First-principles data

cleavage of the Sn–O bond in the tin-oxo resist model cluster Sn(CH₃)(OH)₂-OSn(OH)₂CH₃ by aqueous NH₃, 3 further explicit waters, etchant at 1 mol/L, a path on which the metal first binds the new group by LC-ωPBE-D3(BJ)/SMD//B3LYP-D4 (remark: this method missed its lab check; includes the metal's uptake of water; the metal may hold too few waters; forms with a further bridge, which can be much lower, were left out) => G(product complex) − G(separated reactants) at 25 °C -9.0 kJ/mol